Zn4S2TeSe [P-4m2], superlattice, 1/1 stacking by Stillinger-Weber (force field) -> arithmetic mean of the Voigt and Reuss shear moduli 35.17 GPa, Hill-averaged Young's modulus 93.39 GPa, elastic stiffness constant C11 153.1 GPa, elastic stiffness constant C12 59.37 GPa, elastic stiffness constant C13 70.32 GPa, elastic stiffness constant C33 112.7 GPa
Rb4KNaAu2O2 [P4/mmm], superlattice, 1/1 stacking by SevenNet-l3i5 (machine-learned potential) -> arithmetic mean of the Voigt and Reuss shear moduli 9.93 GPa, Hill-averaged Young's modulus 24.72 GPa, elastic stiffness constant C11 33.30 GPa, elastic stiffness constant C12 7.08 GPa, elastic stiffness constant C13 7.74 GPa, elastic stiffness constant C33 33.70 GPa
Si3GeSn2 [Cm] by MACE-MPA-0 (machine-learned potential) -> arithmetic mean of the Voigt and Reuss shear moduli 25.47 GPa, Hill-averaged Young's modulus 67.68 GPa, Poisson's ratio (Hill) 0.329, estimated Vickers hardness (empirical correlation) 3.847 GPa, longitudinal sound velocity vl (polycrystalline) 4.792 km/s, transverse wave speed cT in a polycrystalline solid 2.422 km/s
Zn4SeSTe2 [P3m1], 1 + 1 superlattice by Stillinger-Weber (force field) -> arithmetic mean of the Voigt and Reuss shear moduli 34.70 GPa, Hill-averaged Young's modulus 91.85 GPa, elastic stiffness constant C11 152.8 GPa, elastic stiffness constant C12 75.32 GPa, elastic stiffness constant C13 53.53 GPa, elastic stiffness constant C33 121.0 GPa
ThAg2 [P6/mmm] by PET-OMat-S (machine-learned potential) -> arithmetic mean of the Voigt and Reuss shear moduli 29.89 GPa, Hill-averaged Young's modulus 79.90 GPa, elastic stiffness constant C11 138.0 GPa, elastic stiffness constant C12 69.07 GPa, elastic stiffness constant C13 58.19 GPa, elastic stiffness constant C33 100.2 GPa
Sc2AlGaN4 [Cm], superlattice, 1/1 stacking by SevenNet-0 (machine-learned potential) -> arithmetic mean of the Voigt and Reuss shear moduli 119.9 GPa, Hill-averaged Young's modulus 303.1 GPa, highest phonon frequency at q = 0 for the cell used in the calculation 712.5 1/cm
LaPt2AlSi [P4/nmm] by MACE-MPA-0 (machine-learned potential) -> arithmetic mean of the Voigt and Reuss shear moduli 26.86 GPa, Hill-averaged Young's modulus 74.29 GPa, elastic stiffness constant C11 161.2 GPa, elastic stiffness constant C12 61.43 GPa, elastic stiffness constant C13 87.22 GPa, elastic stiffness constant C33 159.5 GPa
MgCdZn2O4 [P-4m2], superlattice, 1/1 stacking by SevenNet-l3i5 (machine-learned potential) -> arithmetic mean of the Voigt and Reuss shear moduli 32.58 GPa, Hill-averaged Young's modulus 89.49 GPa, elastic stiffness constant C11 178.4 GPa, elastic stiffness constant C12 66.48 GPa, elastic stiffness constant C13 107.5 GPa, elastic stiffness constant C33 139.6 GPa
Ag2Cu4SnAu [P3m1], superlattice, 1/1 stacking by PET-OMAD-S (machine-learned potential) -> arithmetic mean of the Voigt and Reuss shear moduli 27.74 GPa, Hill-averaged Young's modulus 77.00 GPa, elastic stiffness constant C11 147.4 GPa, elastic stiffness constant C12 108.4 GPa, elastic stiffness constant C13 87.69 GPa, elastic stiffness constant C33 169.1 GPa
Al3Ga3As2Sb4 [Pc], superlattice, 2/2 stacking by PET-OMat-S (machine-learned potential) -> arithmetic mean of the Voigt and Reuss shear moduli 30.41 GPa, Hill-averaged Young's modulus 75.91 GPa
Ga2SbAs [P-4m2], superlattice, 3/3 stacking by PBEsol (remark: doubtful) -> arithmetic mean of the Voigt and Reuss shear moduli 30.93 GPa, Hill-averaged Young's modulus 78.43 GPa, Poisson's ratio (Hill) 0.268, estimated Vickers hardness (empirical correlation) 4.671 GPa, longitudinal sound velocity vl (polycrystalline) 4.224 km/s, transverse wave speed cT in a polycrystalline solid 2.379 km/s
CoPtPdNi [Pmmm] by MACE-MPA-0 (machine-learned potential) -> arithmetic mean of the Voigt and Reuss shear moduli 85.82 GPa, Hill-averaged Young's modulus 225.5 GPa, highest phonon frequency at q = 0 for the cell used in the calculation 213.5 1/cm